Relaxed structures from a DFT study of the P vacancy at the In core of the 30° Shockley partial in InP (F-43m)

They can include metastable forms and reference structures, such as a clean host or a free molecule. Learned potentials proposed many of the starting structures, and made any amorphous part.

The defect in the dipole's cell (In288P287, charge +3), relaxed in r2SCAN:
575
Lattice="22.3452 -20.4671 0.9988 21.172 20.4671 -0.9253 0 0 16.707" pbc="T T T"
P 13.01 9.779 -0.391
In 29.913 10.653 -0.356
P 27.517 9.79 -0.258
In 15.436 10.626 -0.277
P 15.464 13.196 -0.264
P 17.9 6.389 -0.219
P 25.149 6.382 -0.185
In 20.316 7.23 -0.183
In 27.546 7.243 -0.245
P 20.287 9.785 -0.208
In 22.7 10.632 -0.204
P 22.701 13.187 -0.174
In 17.893 14.041 -0.186
In 25.107 14.039 -0.208
P 22.821 2.969 -0.088
In 17.975 3.837 -0.142
In 25.214 3.832 -0.114
P 17.955 16.603 -0.11
P 25.128 16.593 -0.129
In 20.385 17.47 -0.082
In 15.872 0.442 0.046
P 13.532 -0.477 0.144
P 20.576 -0.425 0.061
P 28.043 -0.372 0.139
In 22.982 0.419 0.056
P 18.315 -3.823 0.213
P 25.624 -3.815 0.235
In 20.721 -2.977 0.186
In 13.557 -3.031 0.293
In 28.028 -2.928 0.266
In 30.519 0.518 0.272
P 30.527 -7.24 0.417
P 32.984 -3.738 0.407
In 11.183 -6.558 0.475
In 32.949 -6.374 0.509
P 11.233 -4.045 0.489
P 8.744 -7.277 0.608
In 6.348 -3.007 0.728
In 35.432 -2.882 0.824
P 6.384 -0.444 0.862
In 4.049 0.466 0.976
P 42.903 -0.435 1.064
P 35.342 -0.331 1.144
In 40.506 0.428 1.114
P 4.402 2.999 1.233
In 6.857 3.824 1.301
P 6.919 6.382 1.423
In 35.894 3.876 1.48
P 35.956 6.425 1.532
P 9.973 -0.635 1.627
In 9.359 7.185 1.626
P 11.896 2.918 1.721
P 33.491 3.056 1.685
In 31.139 7.326 1.698
P 31.134 9.859 1.724
In 11.796 10.643 1.68
P 14.248 6.377 1.774
P 28.767 6.403 1.838
P 16.655 9.787 1.822
In 26.312 10.638 1.839
In 14.307 3.819 1.853
In 28.803 3.852 1.862
P 21.53 6.38 1.914
In 16.671 7.225 1.858
In 23.936 7.231 1.903
P 23.907 9.784 1.883
In 19.076 10.632 1.878
P 19.093 13.192 1.904
P 26.307 13.19 1.868
In 21.509 14.046 1.922
In 32.909 0.536 2.037
P 19.194 2.978 1.969
P 26.427 2.979 1.984
In 21.601 3.827 1.987
P 21.562 16.604 2.003
In 23.976 17.47 1.984
P 24.23 -0.434 2.148
In 12.247 0.407 2.145
In 26.621 0.436 2.1
In 21.932 -16.616 2.224
P 16.97 -0.422 2.195
In 19.372 0.43 2.153
P 19.517 -17.484 2.259
P 22.002 -14.058 2.321
In 24.421 -13.209 2.335
In 22.004 -6.388 2.348
P 21.95 -3.831 2.279
In 17.116 -2.974 2.305
In 24.358 -2.986 2.295
In 17.194 -13.191 2.377
P 17.203 -10.638 2.413
P 24.449 -10.646 2.373
In 19.613 -9.79 2.369
In 26.871 -9.811 2.427
P 19.593 -7.234 2.358
P 26.866 -7.237 2.405
In 14.762 -6.393 2.442
P 14.721 -3.839 2.407
P 29.257 -3.805 2.412
In 29.287 -6.421 2.49
In 31.739 -3.375 2.545
In 9.965 -3.099 2.471
P 31.727 -10.7 2.576
In 12.381 -9.797 2.554
P 12.365 -7.254 2.601
P 34.163 -7.235 2.627
In 7.537 -6.433 2.707
In 36.599 -6.409 2.81
P 7.561 -3.883 2.768
In 7.816 0.426 2.796
P 36.656 -3.838 2.871
In 39.105 -2.998 2.98
P 2.949 -0.437 3.08
In 0.559 0.435 3.122
P 39.243 -0.438 3.157
In 36.838 0.412 3.168
P 8.133 2.924 3.374
P 37.087 2.965 3.515
In 34.779 7.292 3.635
In 10.594 3.713 3.749
P 10.585 6.299 3.736
In 32.4 4.022 3.775
P 32.348 6.533 3.778
In 13.003 7.196 3.845
P 13.008 9.774 3.787
In 29.926 10.672 3.829
In 27.55 7.252 3.924
P 27.528 9.802 3.919
In 15.433 10.626 3.9
P 15.457 13.197 3.908
P 15.534 2.969 3.979
P 30.04 3.012 3.97
In 17.958 3.818 4.04
P 17.891 6.376 3.96
P 25.155 6.385 3.993
In 20.308 7.226 3.996
P 20.287 9.784 3.969
In 22.7 10.638 3.973
P 22.714 13.197 4.003
In 17.885 14.041 3.99
In 25.124 14.057 3.97
P 25.186 16.617 4.047
P 22.825 2.973 4.087
In 25.215 3.835 4.064
P 17.939 16.603 4.072
In 20.365 17.465 4.098
P 27.774 -0.474 4.244
P 20.616 -0.432 4.23
In 15.675 0.425 4.245
In 23.008 0.427 4.223
P 23.12 -17.477 4.309
In 25.545 -16.618 4.325
In 18.315 -16.617 4.351
P 18.384 -14.061 4.448
P 25.621 -14.061 4.427
In 20.797 -13.204 4.413
P 23.214 -7.241 4.444
In 18.388 -6.387 4.449
P 18.334 -3.834 4.386
P 25.582 -3.846 4.405
In 20.734 -2.984 4.361
P 13.233 -0.433 4.37
In 28.048 -13.225 4.502
P 28.085 -10.659 4.527
P 20.814 -10.646 4.455
In 16.01 -9.787 4.512
In 23.229 -9.801 4.458
P 15.985 -7.239 4.512
In 25.629 -6.408 4.486
In 13.484 -2.982 4.474
In 27.995 -3.024 4.503
P 13.608 -10.642 4.605
In 30.513 -9.834 4.646
P 30.53 -7.249 4.599
In 30.019 0.56 4.576
In 32.964 -6.424 4.723
In 11.118 -6.347 4.663
P 11.063 -3.76 4.683
P 33.026 -3.811 4.687
P 8.737 -7.247 4.79
In 6.433 -3 4.898
In 33.427 0.597 4.92
In 35.502 -2.977 4.977
P 6.72 -0.439 4.989
In 4.272 0.425 5.121
P 42.836 -0.44 5.245
P 35.706 -0.441 5.305
In 40.446 0.433 5.278
P 4.436 2.978 5.399
In 6.879 3.805 5.458
In 35.933 3.899 5.607
P 6.927 6.369 5.586
P 35.969 6.44 5.706
P 33.556 3.026 5.793
In 9.361 7.183 5.795
P 11.846 2.883 5.929
In 31.148 7.309 5.892
P 31.135 9.844 5.905
In 11.799 10.626 5.864
In 14.279 3.787 6.043
P 14.234 6.353 5.956
P 28.765 6.407 6.01
In 16.659 7.213 6.035
P 16.649 9.778 5.998
In 26.308 10.632 6.013
P 19.198 2.976 6.142
In 28.795 3.865 6.068
P 21.53 6.378 6.089
In 23.935 7.23 6.078
P 23.904 9.782 6.06
In 19.071 10.628 6.054
P 19.09 13.19 6.077
P 26.3 13.183 6.051
In 21.508 14.047 6.094
In 23.978 17.48 6.143
P 26.426 2.965 6.159
In 21.603 3.826 6.164
P 21.564 16.607 6.171
P 16.987 -0.433 6.293
P 24.188 -0.449 6.344
In 19.381 0.428 6.289
P 19.5 -17.483 6.427
In 21.917 -16.616 6.4
P 31.513 -0.402 6.394
In 26.567 0.419 6.35
P 21.993 -14.06 6.495
In 17.206 -13.185 6.548
In 24.41 -13.208 6.512
P 24.44 -10.649 6.55
In 19.614 -9.79 6.55
P 19.588 -7.235 6.543
In 21.998 -6.395 6.53
P 14.72 -3.851 6.533
P 21.939 -3.838 6.465
In 17.113 -2.985 6.46
In 24.347 -3.002 6.482
P 17.204 -10.634 6.597
In 26.862 -9.819 6.608
P 26.859 -7.254 6.583
In 14.766 -6.403 6.598
P 29.248 -3.859 6.595
In 12.113 0.4 6.567
In 12.38 -9.809 6.685
P 12.366 -7.266 6.688
In 29.281 -6.431 6.672
In 31.642 -2.964 6.657
P 31.727 -10.704 6.752
P 34.178 -7.259 6.828
In 7.53 -6.446 6.901
In 9.931 -3.098 6.913
In 36.61 -6.426 7
P 7.53 -3.901 6.99
P 36.663 -3.857 7.082
In 39.104 -3.001 7.172
P 2.969 -0.424 7.172
In 0.569 0.436 7.244
In 7.676 0.441 7.222
P 39.272 -0.441 7.377
In 36.906 0.483 7.39
P 8.087 2.96 7.576
P 9.933 -0.626 7.738
P 37.093 3.016 7.686
In 34.772 7.304 7.801
In 10.56 3.731 7.946
In 32.362 3.901 7.879
P 10.575 6.311 7.916
P 32.372 6.442 7.943
In 12.998 7.194 8.025
P 13.011 9.77 7.97
In 29.914 10.645 8.008
P 17.898 6.388 8.136
In 27.542 7.239 8.106
P 20.284 9.784 8.146
P 27.517 9.786 8.094
In 15.437 10.621 8.081
P 15.466 13.19 8.098
In 25.103 14.041 8.146
P 15.564 2.973 8.154
P 30.009 2.998 8.16
In 17.974 3.835 8.214
In 25.211 3.825 8.244
P 25.147 6.375 8.168
In 20.314 7.228 8.172
In 22.697 10.633 8.151
P 22.697 13.189 8.18
In 17.893 14.04 8.17
P 25.125 16.595 8.226
P 22.817 2.966 8.265
P 17.956 16.604 8.253
In 20.385 17.471 8.277
P 27.817 -0.453 8.441
P 20.562 -0.431 8.416
In 15.875 0.44 8.403
In 22.962 0.417 8.42
In 30.177 0.465 8.42
P 23.123 -17.478 8.475
In 18.337 -16.606 8.531
In 25.553 -16.622 8.485
In 20.713 -2.983 8.54
P 13.533 -0.479 8.499
P 18.391 -14.053 8.625
P 25.624 -14.064 8.593
In 20.804 -13.201 8.592
P 20.818 -10.645 8.633
In 23.232 -9.802 8.638
P 23.217 -7.243 8.622
In 18.371 -6.384 8.628
P 18.307 -3.829 8.565
P 25.58 -3.848 8.586
In 13.557 -3.033 8.647
In 28.055 -13.238 8.67
P 28.086 -10.67 8.701
In 15.993 -9.783 8.689
P 15.962 -7.231 8.693
In 25.632 -6.409 8.66
In 27.989 -3.009 8.651
P 13.579 -10.617 8.781
In 30.513 -9.837 8.824
P 30.526 -7.255 8.775
In 11.182 -6.56 8.83
P 11.233 -4.047 8.844
P 32.968 -3.774 8.772
In 32.942 -6.372 8.874
P 8.744 -7.284 8.967
In 6.345 -3.005 9.083
In 35.421 -3.017 9.155
P 6.379 -0.443 9.217
In 4.041 0.465 9.33
P 42.909 -0.434 9.423
P 35.711 -0.451 9.478
In 40.516 0.435 9.466
P 4.397 2.999 9.587
In 6.854 3.823 9.655
In 35.983 3.943 9.797
P 6.916 6.38 9.777
P 35.978 6.471 9.877
P 9.972 -0.635 9.982
In 33.564 0.681 9.952
P 33.56 3.161 10.021
In 9.357 7.184 9.98
In 31.159 7.276 10.046
In 11.793 10.642 10.036
P 11.896 2.917 10.076
P 14.248 6.376 10.131
P 31.144 9.819 10.075
In 14.307 3.817 10.209
In 28.797 3.865 10.243
P 28.766 6.407 10.188
In 16.671 7.225 10.214
P 16.654 9.787 10.182
P 23.906 9.781 10.235
In 19.075 10.631 10.233
In 26.309 10.637 10.189
P 26.306 13.189 10.219
P 19.196 2.974 10.324
P 26.428 2.968 10.337
In 21.604 3.822 10.347
P 21.53 6.376 10.268
In 23.936 7.227 10.258
P 19.091 13.192 10.261
In 21.507 14.046 10.278
In 23.974 17.471 10.34
P 21.559 16.605 10.362
P 24.201 -0.444 10.513
P 31.419 -0.433 10.541
In 12.246 0.406 10.5
In 19.379 0.427 10.518
In 26.585 0.423 10.511
P 19.513 -17.478 10.609
In 21.932 -16.617 10.577
P 21.938 -3.836 10.634
P 16.975 -0.424 10.553
P 22 -14.061 10.673
In 17.22 -13.17 10.724
In 24.42 -13.214 10.688
P 24.445 -10.653 10.727
In 19.618 -9.784 10.722
P 19.59 -7.231 10.712
In 22 -6.391 10.703
In 17.116 -2.977 10.661
In 24.345 -2.996 10.657
P 17.207 -10.625 10.766
In 26.866 -9.817 10.78
P 26.862 -7.251 10.758
In 14.761 -6.398 10.796
In 29.281 -6.414 10.841
P 14.721 -3.843 10.761
P 29.258 -3.84 10.755
In 9.965 -3.1 10.825
In 31.683 -3.003 10.821
P 31.725 -10.704 10.932
In 12.381 -9.809 10.905
P 12.364 -7.264 10.954
P 34.162 -7.241 10.982
In 7.535 -6.431 11.061
P 7.56 -3.882 11.121
In 7.814 0.427 11.149
In 36.597 -6.422 11.176
P 36.645 -3.849 11.251
In 39.093 -3.011 11.342
P 2.944 -0.436 11.438
P 39.293 -0.448 11.543
In 0.553 0.437 11.486
In 36.95 0.491 11.594
P 8.133 2.925 11.728
P 37.097 3.026 11.878
In 34.788 7.285 11.994
In 10.593 3.714 12.103
In 32.334 3.955 12.148
P 10.584 6.301 12.091
P 32.37 6.479 12.134
P 13.007 9.779 12.144
In 13.001 7.199 12.201
In 29.931 10.664 12.169
P 15.536 2.968 12.334
P 30 3.011 12.338
P 17.893 6.374 12.314
P 25.158 6.381 12.345
In 20.31 7.224 12.349
In 27.549 7.258 12.278
P 20.288 9.782 12.322
P 27.528 9.806 12.268
In 15.432 10.63 12.26
In 22.701 10.636 12.326
P 15.453 13.201 12.279
In 17.883 14.039 12.349
In 25.125 14.056 12.322
P 22.831 2.969 12.445
In 17.96 3.817 12.394
In 25.223 3.829 12.424
P 22.715 13.196 12.355
P 17.933 16.603 12.434
P 25.187 16.617 12.4
In 20.361 17.465 12.457
P 27.803 -0.452 12.62
P 20.633 -0.429 12.598
In 15.676 0.424 12.6
In 23.033 0.423 12.614
In 30.146 0.483 12.594
P 23.115 -17.475 12.667
In 18.347 -16.599 12.714
In 25.543 -16.618 12.681
P 18.337 -3.833 12.743
In 20.738 -2.982 12.722
P 13.234 -0.434 12.724
P 25.62 -14.06 12.782
P 18.393 -14.046 12.805
In 20.808 -13.196 12.769
P 20.817 -10.64 12.81
In 23.233 -9.797 12.811
P 23.216 -7.238 12.798
In 18.389 -6.386 12.805
In 25.631 -6.404 12.832
P 25.58 -3.843 12.76
In 13.484 -2.984 12.827
In 27.993 -3.006 12.81
In 28.047 -13.224 12.857
P 28.085 -10.658 12.881
In 16.011 -9.787 12.868
P 15.985 -7.239 12.867
P 30.525 -7.246 12.948
P 13.608 -10.648 12.96
In 30.512 -9.826 12.999
In 11.12 -6.351 13.014
In 32.942 -6.371 13.043
P 11.064 -3.762 13.035
P 32.974 -3.776 12.96
P 8.739 -7.254 13.137
In 6.433 -2.998 13.251
In 35.424 -3.002 13.338
P 6.721 -0.438 13.342
In 4.273 0.426 13.475
P 42.833 -0.44 13.616
P 35.695 -0.435 13.651
In 40.447 0.439 13.679
P 4.437 2.98 13.753
In 6.88 3.809 13.812
P 6.929 6.373 13.94
In 35.975 3.933 14.009
P 35.982 6.467 14.075
In 9.362 7.19 14.149
In 33.548 0.679 14.215
P 33.553 3.168 14.243
In 31.145 7.311 14.23
P 31.139 9.846 14.248
In 11.795 10.648 14.214
P 11.846 2.884 14.282
P 14.234 6.355 14.31
In 14.279 3.789 14.396
In 28.799 3.88 14.428
P 21.532 6.379 14.442
P 28.763 6.422 14.361
In 16.66 7.213 14.388
In 23.938 7.23 14.43
P 16.652 9.777 14.352
P 23.906 9.782 14.411
In 19.074 10.626 14.407
In 26.31 10.632 14.366
P 19.093 13.188 14.431
P 26.302 13.182 14.402
In 21.511 14.044 14.448
P 19.201 2.977 14.496
P 26.437 2.97 14.52
In 21.607 3.827 14.518
P 21.567 16.604 14.524
In 23.981 17.478 14.496
P 16.989 -0.432 14.648
In 19.384 0.428 14.646
P 24.273 -0.423 14.724
P 31.379 -0.413 14.699
P 19.499 -17.477 14.799
In 21.92 -16.613 14.762
P 21.958 -3.825 14.822
In 17.114 -2.983 14.816
In 24.368 -2.978 14.84
In 26.692 0.431 14.755
P 21.994 -14.057 14.854
In 17.221 -13.169 14.91
In 24.412 -13.203 14.868
P 24.443 -10.644 14.904
In 19.623 -9.779 14.905
P 19.598 -7.225 14.898
P 26.863 -7.245 14.933
In 22.009 -6.382 14.885
P 14.722 -3.849 14.887
P 29.247 -3.84 14.925
In 12.112 0.4 14.919
P 17.211 -10.621 14.954
In 12.383 -9.807 15.04
In 26.864 -9.811 14.96
P 12.368 -7.265 15.042
In 14.768 -6.401 14.953
In 29.281 -6.41 15.014
In 31.65 -2.966 14.971
P 31.727 -10.696 15.105
P 34.166 -7.23 15.155
In 7.532 -6.446 15.247
P 7.532 -3.901 15.34
In 9.932 -3.098 15.264
In 36.596 -6.397 15.361
P 36.625 -3.823 15.449
In 39.08 -3.002 15.526
P 2.976 -0.426 15.527
In 0.579 0.437 15.604
In 7.678 0.443 15.575
P 39.214 -0.44 15.754
In 36.827 0.454 15.873
P 8.089 2.962 15.929
P 9.934 -0.625 16.09
P 37.082 2.999 16.08
In 34.78 7.322 16.179
In 10.562 3.734 16.298
P 10.576 6.314 16.268
P 32.365 6.521 16.308
In 32.32 4.003 16.374
In 12.998 7.201 16.375
P 15.564 2.975 16.506
P 30.007 3.007 16.492
P 23.128 -17.476 16.832
In 25.557 -16.618 16.84
In 18.325 -16.608 16.904
P 25.626 -14.06 16.948
P 18.388 -14.054 16.987
In 20.802 -13.197 16.951
In 28.057 -13.233 17.024
P 20.824 -10.639 16.988
In 15.999 -9.773 17.047
In 23.238 -9.789 16.991
P 15.968 -7.222 17.048
P 23.234 -7.228 16.976
In 18.377 -6.378 16.983
In 25.65 -6.381 17.007
P 28.089 -10.662 17.054
P 13.586 -10.601 17.139
In 30.515 -9.828 17.176
